Computed values

LaRuSi [P4/nmm], Al substituting for Si, 1 in 8
functional: GGA-PBE
electronic density of states near the Fermi level (within about 0.4 eV): 0.725 states/eV per atom